First-principles data

We ran r2SCAN+rVV10 on Cu on As's site in monoclinic As2Se3 (space group P21/c) (on the 4e site with 3 Se neighbours at a mean 2.43 Å) and found that its closest copper–selenium distance, charge state +2 is 2.36 angstrom, its off-center distance of the Cu dopant, charge state +2 is 1.98 angstrom, its closest copper–selenium distance, charge state 0 is 2.26 angstrom, its off-center distance of the Cu dopant, charge state 0 is 0.94 angstrom, its closest copper–selenium distance, charge state -1 is 2.30 angstrom and its off-center distance of the Cu dopant, charge state -1 is 0.92 angstrom.

When Cu_Pt in free-standing monolayer 1T-PtSe2 is calculated with HSE06 (remark: such sites, shapes and spins missed their lab check), the nearest-neighbor distance of the Cu atom (to Se) in the -1 charge state is 2.53 angstrom, the Bader charge on Cu (q = -1) is 0.58 e, the N_↑ − N_↓ (q = -2) is 1 μB, the nearest-neighbor distance of the Cu atom (to Se) in the -2 charge state is 2.49 angstrom and the Bader charge on Cu (q = -2) is 0.60 e.

We ran r2SCAN+rVV10 on Cu on W's site in 2H-WSe2 (space group P63/mmc) and found that its closest copper–selenium distance, charge state +1 is 2.34 angstrom, its off-center distance of the Cu dopant, charge state +1 is 0.36 angstrom, its closest copper–selenium distance, charge state 0 is 2.38 angstrom and its off-center distance of the Cu dopant, charge state 0 is 0.53 angstrom.

When interstitial Cu in 2H-MoSe2 (space group P63/mmc, #194) is calculated with DD-RSH-CAM, the closest copper–selenium distance, charge state +1 is 2.29 angstrom and the closest copper–selenium distance, charge state 0 is 2.28 angstrom.